Computed values

formula & case & functional & remark & result \\
\hline
amorphous Si₄O₅N₂ network & one HF molecule & transition-state theory on r2SCAN+rVV10 & not checked against measurements; a learned potential made the glass; for the intact gas, which may also react with the glass; uncertain by an order of magnitude or more; a real film may be far more permeable; in some cells the gas reacts beyond the saddle, or one of the path's saddles is unconfirmed, so the barrier may be too low, or the top is approximate, as no saddle converged & log10 P (P in mol m⁻¹ s⁻¹ Pa⁻¹, dilute gas, 200 °C, median of 5 cells) -20.3; log10 P (P in mol m⁻¹ s⁻¹ Pa⁻¹, dilute gas, 400 °C, median of 5 cells) -18.7; log10 P (P in mol m⁻¹ s⁻¹ Pa⁻¹, dilute gas, 900 °C, median of 5 cells) -17.0 \\
HfO₂/GaAs(110) & model's 2 As atoms bonded to three Ga and one H in the GaAs in a stack & PBEsol on HSE06 geometries & atoms' shifts narrowly missed their lab check; one small model of the interface & average initial-state As 3d core-level shift relative to the mean binding energy inside the GaAs 0.22 eV; min. initial-state As 3d CLS (vs. GaAs interior average) 0.15 eV; maximum initial-state chemical shift of the As 3d binding energy from its average inside the GaAs 0.29 eV \\
amorphous In-Ga-Zn oxide (In:Ga:Zn = 1:1:4) & O atom (bonded to 2 In and 2 Zn at 1.96 to 2.19 Å), defect-free, quenched sample 3 & r2SCAN with semicore states & such values missed their lab check; a learned potential made the glass & C_Q (e²qQ/h) of ¹⁷O -2.51 MHz \\
hydrogen-terminated Si₀.₅Ge₀.₅(100) (2×1 reconstruction, one hydrogen atom at each end of every dimer) & band of the Hf-Si stretch of Si bonded to three Ge and Hf (mixed with the motion of the slab's own bonds; Hf-Cl stretch of Cl bonded to Hf; one mode per cell) at the reacting site after the step Si-H* + HfCl4 → Si-HfCl3* + HCl, 1.2 nm² cell & PBEsol & not checked against measurements; one random arrangement of the alloy; the product may have lower forms; less sure, as it couples to atoms that were held; rough, from few k-points & IR band intensity per simulation cell (sum over both field directions parallel to the surface) 24 km/mol \\
a-In–Ga–Zn–O with cation ratio In:Ga:Zn = 1:2:1 & O atom (bonded to 1 In and 2 Ga; 3.06 Å from the defect) at an O vacancy holding one H (charge +1; as H on metal; the missing O was bonded to 1 In, 2 Ga and 1 Zn; nearest metals Zn at 1.9 Å, In at 2.0 Å, Ga at 2.4 Å, Ga at 2.9 Å and Ga at 3.2 Å) & LAK on r2SCAN geometries & such values missed their lab check; a learned potential made the glass; includes a lasting rearrangement of the glass & C_Q (e²qQ/h) of ¹⁷O 5.37 MHz \\
the reaction CF3* → CF2* + F* on Ir(211) & - & RPBE//rev-vdW-DF2 & - & activation barrier relative to the adsorbed reactant 0.08 eV \\
c-silicon & Zn-Li pair (Zn(Si)–Liᵢ), net spin 1 μB at charge 0 and 0 μB at charge -1 & HSE06 & the carrier changes its orbital on the way; from an extrapolated curve; such barriers missed their lab check, and real ones can be far lower & height of the crossing point above the initial-state minimum in the configuration coordinate diagram, electron capture at q = 0 0.78 eV; ΔE_b for e⁻ capture (Marcus), initial charge state 0 1.19 eV; Marcus hole-capture barrier, q = -1 0.03 eV \\
amorphous Ga-Zn oxide (Ga:Zn = 1:1) & O atom (bonded to 1 Ga and 2 Zn; 3.43 Å from the defect) at an O vacancy (charge +2; the missing O was bonded to 2 Ga and 2 Zn; nearest metals Ga at 1.8 Å, Ga at 2.4 Å, Zn at 2.5 Å, Zn at 2.8 Å and Zn at 2.8 Å) & r2SCAN & not checked against measurements; a learned potential made the glass; includes a lasting rearrangement of the glass; without the cell's charged background, about 0.2 eV higher per unit of positive charge; with the core hole its sign may differ & initial-state contribution to the O 1s binding energy shift from the average over O atoms in the defect-free film -0.17 eV; initial-state O 1s core-level binding energy shift relative to the same atom in the defect-free structure 0.25 eV \\
Pca2₁ ZrO₂ with 3.12% Ba on cation sites, compensated by vacancies on 1.56% of O sites & clamped to the polar phase's (001) plane at +3% biaxial strain, in its own lowest orientation, one quasi-random Zr31BaO63 cell & HSE06 on r2SCAN+rVV10 geometries & not checked against measurements & computed bandgap (counting any defect levels) 5.30 eV \\
wurtzite AlN with Sc on 41.7% of the cation sites, with the dopants filling adjacent basal planes in turn & stress-free, Al28Sc20N48 cell & PBEsol & the same calculation in r2SCAN+rVV10 missed its lab check & electromechanical coupling factor kt² 12.9 % \\
gas-phase dissociative ionization e⁻ + Se(NEtMe)(OH) → Se(NEtMe) + OH⁺ + 2 e⁻ & - & PBE0-D3(BJ)//ωB97X-D3(BJ) & not checked against measurements & E_th (thermochemical, 0 K) 15.44 eV \\
(101̄0)-oriented AlN with one Al–NH₂ bond per surface Al and one N–H bond per surface N & etch step *Al + *NH2 + HF(g) → *Al-F + NH3(g) (HF turning NH2 into NH3), 0.93 nm² cell & r2SCAN+rVV10 & not checked against measurements; a higher saddle may lie on the way; the saddle covers only a later part of the step; the saddle covers only part of the step & E_a,rev (from adsorbed products) 1.34 eV \\